Calculated properties

compound  space group  case  method  result  measured
AgAl2LiSe4  I-4  -  MACE-MPA-0 (machine-learned potential)  shear modulus (Hill average) 16.99 GPa; Young's modulus (Hill average) 44.82 GPa; elastic constant C11 57.42 GPa; elastic constant C12 31.23 GPa; elastic constant C13 35.71 GPa; elastic constant C33 52.28 GPa  -
Mg2NSc  R-3m  constrained to the Mg2InN lattice  BEEF-vdW  shear modulus (Hill average) 28.75 GPa; Young's modulus (Hill average) 75.01 GPa; elastic constant C11 146.3 GPa; elastic constant C12 37.00 GPa; elastic constant C13 28.92 GPa; elastic constant C33 103.3 GPa  -
delafossite ScAgO2  R-3m  -  DFT-r2SCAN  shear modulus (Hill average) 39.60 GPa; Young's modulus (Hill average) 108.3 GPa; elastic constant C11 215.6 GPa; elastic constant C12 68.69 GPa; elastic constant C13 83.92 GPa  -
CoNiPt2W2  P4mm  constrained to the Fe2CoPt2Ni lattice  MACE-MPA-0 (machine-learned potential)  shear modulus (Hill average) 141.9 GPa; Young's modulus (Hill average) 380.4 GPa; elastic constant C11 596.8 GPa; elastic constant C12 273.8 GPa; elastic constant C13 348.2 GPa; elastic constant C33 448.8 GPa  -
Cl6Mg2Pb  P-31m  -  DFT-PBEsol  shear modulus (Hill average) 15.35 GPa; Young's modulus (Hill average) 40.62 GPa; elastic constant C11 63.62 GPa; elastic constant C12 31.38 GPa; elastic constant C13 28.47 GPa  -
Pb3S4Sn  Cmmm  -  MACE-MPA-0 (machine-learned potential)  shear modulus (Hill average) 24.23 GPa; Young's modulus (Hill average) 62.76 GPa; Poisson's ratio (Hill average) 0.295; longitudinal speed of sound in a polycrystal 3.515 km/s; transverse speed of sound in a polycrystal 1.895 km/s; elastic Debye temperature 210.7 K  -
BaH6MgSr  P3m1  -  DFT-PBEsol  shear modulus (Hill average) 36.28 GPa; Young's modulus (Hill average) 85.81 GPa; elastic constant C11 95.64 GPa; elastic constant C12 16.07 GPa; elastic constant C13 23.72 GPa  -
K9NTe3  Pm-3m  -  DFT-PBEsol  shear modulus (Hill average) 7.89 GPa; Young's modulus (Hill average) 20.37 GPa; elastic constant C11 27.19 GPa; elastic constant C12 10.76 GPa; elastic constant C44 7.68 GPa  -
CeIn2  Cmmm  -  SevenNet-l3i5 (machine-learned potential)  shear modulus (Hill average) 13.93 GPa; Young's modulus (Hill average) 37.88 GPa; Poisson's ratio (Hill average) 0.360; longitudinal speed of sound in a polycrystal 2.854 km/s; transverse speed of sound in a polycrystal 1.335 km/s; elastic Debye temperature 150.7 K  -
Mg4La4CdHg3In4  P-43m  -  PET-OMat-S (machine-learned potential)  shear modulus (Hill average) 18.12 GPa; Young's modulus (Hill average) 48.56 GPa; elastic constant C11 70.48 GPa; elastic constant C12 40.77 GPa; elastic constant C44 20.69 GPa; Poisson's ratio (Hill average) 0.340  -
BaCa3H4Mg4Sb4  I4mm  -  PET-OMAD-S (machine-learned potential)  shear modulus (Hill average) 22.76 GPa; Young's modulus (Hill average) 57.11 GPa; elastic constant C11 70.43 GPa; elastic constant C12 26.14 GPa; elastic constant C13 27.30 GPa; elastic constant C33 50.82 GPa  -
Mg2Hg2SSe3  P3m1  on the lattice of Mg2Cd2SSe3  MACE-MPA-0 (machine-learned potential)  shear modulus (Hill average) 14.26 GPa; Young's modulus (Hill average) 38.71 GPa; elastic constant C11 65.03 GPa; elastic constant C12 38.58 GPa; elastic constant C13 31.03 GPa; elastic constant C33 74.68 GPa  -
CsRbAgBi  Amm2  -  PET-MAD-S 1.6 (machine-learned potential)  shear modulus (Hill average) 6.03 GPa; Young's modulus (Hill average) 15.97 GPa; energy relative to the P21/m structure 6.72 meV/atom; Poisson's ratio (Hill average) 0.323; longitudinal speed of sound in a polycrystal 2.086 km/s; transverse speed of sound in a polycrystal 1.066 km/s  -
CoB  Pnma  -  DFT-HSE06  shear modulus (Hill average) 178.6 GPa; Young's modulus (Hill average) 456.5 GPa; Poisson's ratio (Hill average) 0.278; longitudinal speed of sound in a polycrystal 8.628 km/s; transverse speed of sound in a polycrystal 4.782 km/s; elastic Debye temperature 813.3 K  Debye temperature = 696 K (calorimetric, low-temperature specific heat)
BMn3  Pnma  -  MACE-MPA-0 (machine-learned potential)  shear modulus (Hill average) 120.8 GPa; Young's modulus (Hill average) 303.4 GPa; Poisson's ratio (Hill average) 0.256; longitudinal speed of sound in a polycrystal 6.959 km/s; transverse speed of sound in a polycrystal 3.988 km/s; elastic Debye temperature 620.6 K  -
Co6PtRh  P-6m2  -  PET-OMat-S (machine-learned potential)  shear modulus (Hill average) 85.58 GPa; Young's modulus (Hill average) 205.0 GPa; elastic constant C11 223.2 GPa; elastic constant C12 64.83 GPa; elastic constant C13 41.76 GPa; elastic constant C33 276.2 GPa  -
TiW8  I4/mmm  -  EAM (force field)  shear modulus (Hill average) 141.4 GPa; Young's modulus (Hill average) 362.1 GPa; elastic constant C11 439.8 GPa; elastic constant C12 191.7 GPa; elastic constant C13 186.9 GPa; elastic constant C33 461.4 GPa  -
Ag4GeSe2Te4Ti  Cm  -  PET-MAD-S 1.6 (machine-learned potential)  shear modulus (Hill average) 9.63 GPa; Young's modulus (Hill average) 26.98 GPa; Poisson's ratio (Hill average) 0.400; longitudinal speed of sound in a polycrystal 3.174 km/s; transverse speed of sound in a polycrystal 1.295 km/s; elastic Debye temperature 141.4 K  -
Be3CdS3Se  Pmm2  -  DFT-PBEsol  shear modulus (Hill average) 42.51 GPa; Young's modulus (Hill average) 108.7 GPa; Poisson's ratio (Hill average) 0.279; longitudinal speed of sound in a polycrystal 6.033 km/s; transverse speed of sound in a polycrystal 3.342 km/s  -
FeCo2Pd  P4/mmm  -  MACE-MPA-0 (machine-learned potential)  shear modulus (Hill average) 84.09 GPa; Young's modulus (Hill average) 217.7 GPa; elastic constant C11 241.5 GPa; elastic constant C12 133.6 GPa; elastic constant C13 145.6 GPa; elastic constant C33 260.2 GPa  -
PtRu9  P-6m2  -  SevenNet-0 (machine-learned potential)  shear modulus (Hill average) 34.91 GPa; Young's modulus (Hill average) 100.6 GPa; elastic constant C11 315.4 GPa; elastic constant C12 265.9 GPa; elastic constant C13 251.9 GPa; elastic constant C33 412.6 GPa  -
BSnTaZr  P3m1  -  PET-MAD-S 1.6 (machine-learned potential)  shear modulus (Hill average) 81.08 GPa; Young's modulus (Hill average) 198.7 GPa; elastic constant C11 213.6 GPa; elastic constant C12 46.72 GPa; elastic constant C13 93.10 GPa; elastic constant C33 195.3 GPa  -
AlB2O6Sr  R-3  -  MACE-MPA-0 (machine-learned potential)  shear modulus (Hill average) 36.93 GPa; Young's modulus (Hill average) 98.30 GPa; elastic constant C11 206.5 GPa; elastic constant C12 80.37 GPa; elastic constant C13 62.80 GPa; elastic constant C33 104.7 GPa  -
Cr5Fe  Cmmm  -  MEAM (force field)  shear modulus (Hill average) 107.6 GPa; Young's modulus (Hill average) 272.0 GPa; Poisson's ratio (Hill average) 0.264; longitudinal speed of sound in a polycrystal 6.763 km/s; transverse speed of sound in a polycrystal 3.830 km/s; elastic Debye temperature 555.1 K  -
Zr2AgAuCd4  Amm2  -  MACE-MPA-0 (machine-learned potential)  shear modulus (Hill average) 30.96 GPa; Young's modulus (Hill average) 82.28 GPa; Poisson's ratio (Hill average) 0.329; longitudinal speed of sound in a polycrystal 3.611 km/s; transverse speed of sound in a polycrystal 1.823 km/s; elastic Debye temperature 221.0 K  -
AlO2  P-1  -  rev-vdW-DF2  shear modulus (Hill average) 27.47 GPa; Young's modulus (Hill average) 69.28 GPa; Poisson's ratio (Hill average) 0.261  -
LiNbIrAl  F-43m  -  PET-OMAD-S (machine-learned potential)  shear modulus (Hill average) 76.57 GPa; Young's modulus (Hill average) 198.5 GPa; elastic constant C11 221.2 GPa; elastic constant C12 132.9 GPa; elastic constant C44 110.7 GPa; Poisson's ratio (Hill average) 0.296  -
CoPt3Si4Y2  P-4m2  -  SevenNet-0 (machine-learned potential)  shear modulus (Hill average) 27.45 GPa; Young's modulus (Hill average) 77.38 GPa; elastic constant C11 163.8 GPa; elastic constant C12 115.5 GPa; elastic constant C13 135.9 GPa; elastic constant C33 202.9 GPa  -
As3Ga3InSb  P1  -  DFT-PBEsol  shear modulus (Hill average) 33.61 GPa; Young's modulus (Hill average) 84.88 GPa; Poisson's ratio (Hill average) 0.263; Vickers hardness (empirical estimate) 5.074 GPa; longitudinal speed of sound in a polycrystal 4.370 km/s; transverse speed of sound in a polycrystal 2.478 km/s  -
La2MnCuSi4  Amm2  -  MACE-MPA-0 (machine-learned potential)  shear modulus (Hill average) 44.24 GPa; Young's modulus (Hill average) 112.4 GPa; Poisson's ratio (Hill average) 0.270; longitudinal speed of sound in a polycrystal 5.042 km/s; transverse speed of sound in a polycrystal 2.829 km/s; elastic Debye temperature 350.7 K  -
InIr7  Fm-3m  -  SevenNet-0 (machine-learned potential)  shear modulus (Hill average) 73.75 GPa; Young's modulus (Hill average) 204.9 GPa; elastic constant C11 367.9 GPa; elastic constant C12 277.6 GPa; elastic constant C44 102.5 GPa; Poisson's ratio (Hill average) 0.389  -
Hg2P2Yb  P-3m1  -  DFT-PBEsol  shear modulus (Hill average) 25.08 GPa; Young's modulus (Hill average) 66.93 GPa; elastic constant C12 51.78 GPa; elastic constant C13 43.36 GPa; elastic constant C33 96.35 GPa; elastic constant C44 16.82 GPa  -